{"formula": "TiN on 1.2 nm HfO2 and 0.5 nm SiO2, oxygen plane with 3 C, contact plane with 4 Ta", "xc": "LDA", "threshold voltage [V]": 0.405, "channel charge [10¹²/cm²]": 6.03, "effective work function [eV]": 4.59, "work of separation [J/m²]": 8.85}
{"formula": "TiC metal gate on 1.8 nm HfO2 over 0.7 nm SiO2 (cap plane: 1 Si, oxygen plane: 2 N, contact plane: 4 Hf)", "xc": "drift-diffusion with the PBEsol barrier (HSE06 oxide band edges)", "threshold voltage [V]": -0.382}
{"formula": "WC on 1.4 nm HfO2 and 0.7 nm SiO2, oxygen plane with 3 N", "xc": "r2SCAN", "threshold voltage [V]": 0.0268, "channel charge [10¹²/cm²]": 11.4, "effective work function [eV]": 4.23}